First-principles data

r2SCAN gives Cu2MnO4 [P21212] a theoretical bandgap energy of 0.06 eV.
Experiment gives SnTl2S3 (C2/m) a band gap of 1.44 eV (monoclinic). r2SCAN gives SnTl2S3 [#12] a theoretical bandgap energy of 1.20 eV.
HSE06 gives AgCO3 [C2/m] a theoretical bandgap energy of 0.62 eV.
r2SCAN predicts that silver orthophosphate (Ag3PO4) [#5] has a theoretical bandgap energy of 0.75 eV.
an optimally tuned hybrid with spin-orbit coupling gives trirutile-type MoNbLiO6 a theoretical bandgap energy of 3.71 eV.
PBE+U predicts that Fe2Pb2O5 [#119] has a theoretical bandgap energy of 2.24 eV.
r2SCAN+U predicts that Cr3O8 [#58] has a theoretical bandgap energy of 0.36 eV.
an optimally tuned hybrid with spin-orbit coupling gives Pb2Cs2O3 [#166] a theoretical bandgap energy of 1.93 eV.
As measured, Cs2PdBr6 (Fm-3m) has a band gap of 1.6 eV. an optimally tuned hybrid with spin-orbit coupling gives vacancy-ordered double perovskite cesium hexabromopalladate(IV) a theoretical bandgap energy of 2.15 eV.
HSE06 gives ullmannite-type IrSbSe a theoretical bandgap energy of 1.92 eV.
HSE06 gives S5O4 [#82] a theoretical bandgap energy of 1.87 eV.
DD-r2SCANH with spin-orbit coupling gives La3CI6 [#2] a theoretical bandgap energy of 1.66 eV.
PBE gives ErIrSn [P-62m] (remark: 4f levels left out) a theoretical bandgap energy of 0.00 eV.
In the lab, Ag3SbS3 (R3c) shows a band gap of 1.8 eV (pyrargyrite). HSE06+D3 predicts that pyrargyrite Ag3SbS3 [R3c] has a theoretical bandgap energy of 1.42 eV.
r2SCAN predicts that BeNi3Ca2 [#166] has a theoretical bandgap energy of 0.00 eV.
In experiments on WTe2 (1T'), the band gap is 0.06 eV (monolayer, film, epitaxial, approximate, spin-orbit gap, STS and ARPES). HSE06 gives tungsten ditelluride (WTe2) [#62] a theoretical bandgap energy of 0.00 eV.
r2SCAN predicts that Ga2NiMg [#63] has a theoretical bandgap energy of 0.00 eV.
r2SCAN gives CdGeO3 [P41] a theoretical bandgap energy of 2.61 eV.
HSE06 predicts that lithium orthogermanate (Li4GeO4) [#114] has a theoretical bandgap energy of 5.90 eV.
HSE06 predicts that Bi2K3Cl9 [#150] has a theoretical bandgap energy of 4.07 eV.
r2SCAN predicts that In3PH2Te3 [#1] has a theoretical bandgap energy of 2.12 eV.
When SnBaLi2S4 (I-42m) is measured, the band gap is 3.07 eV (tetragonal). DD-r2SCANH with spin-orbit coupling predicts that SnBaLi2S4 [#121] has a theoretical bandgap energy of 4.31 eV.
HSE06 gives NbCsN2 [#122] a theoretical bandgap energy of 2.67 eV.
r2SCAN+U gives TcCr2Li4O7 [#1] a theoretical bandgap energy of 2.12 eV.
In experiments on BaO (Fm-3m), the band gap is 4.2 eV (single crystal). HSE06 gives rock-salt BaO [Fm-3m] a theoretical bandgap energy of 3.27 eV.
When LiBr (Fm-3m) is measured, the band gap is 7.6 eV (NaCl structure). PBE gives rock-salt lithium bromide [#225] a theoretical bandgap energy of 4.91 eV.
HSE06 gives Tl2PtSnSe4 [I4/mcm] a theoretical bandgap energy of 0.70 eV.
PBE predicts that Ta4VSiB2 [I4/mcm] has a theoretical bandgap energy of 0.00 eV.
HSE06 gives KBaSb [F-43m] a theoretical bandgap energy of 1.81 eV.
PBEsol predicts that MnReHf2 [#225] has a theoretical bandgap energy of 0.00 eV.
HSE06 gives ScRbSe2 [#15] a theoretical bandgap energy of 3.16 eV.
HSE06 predicts that Fe2OCl4 [#12] has a theoretical bandgap energy of 2.95 eV.